Calculated properties

With scalar-relativistic r2SCAN, we obtain for an isolated pair of neutral H and Cl atoms (lowest electronic state found, head-on collision, by centre-of-mass energy) (remark: not checked against measurements) a closest-approach distance at 1000 eV of 0.1215 Å and a closest-approach distance at 3000 eV of 0.0567 Å.

Calculations on the isolated neutral Sb–Ba diatomic system (head-on impact, CM-frame energies, lowest electronic state obtained) with scalar-relativistic CCSD(T) (remark: not checked against measurements) yield a closest-approach distance at 1000 eV of 0.748 Å and a closest-approach distance at 3000 eV of 0.537 Å.

Calculations on the isolated neutral Ca–Pt diatomic system (head-on impact, CM-frame energies, lowest electronic state obtained) with scalar-relativistic ωB97M-V (remark: not checked against measurements) yield a closest-approach distance at 300 eV of 0.853 Å, a closest-approach distance at 1000 eV of 0.628 Å and a closest-approach distance at 3000 eV of 0.4447 Å.

With scalar-relativistic ωB97M-V, we obtain for the isolated neutral O–Y diatomic system (head-on impact, CM-frame energies, lowest electronic state obtained) (remark: not checked against measurements) a closest-approach distance at 1 eV of 1.321 Å, a closest-approach distance at 3 eV of 1.283 Å, a closest-approach distance at 10 eV of 1.188 Å, a closest-approach distance at 30 eV of 1.040 Å, a closest-approach distance at 100 eV of 0.840 Å and a closest-approach distance at 300 eV of 0.644 Å.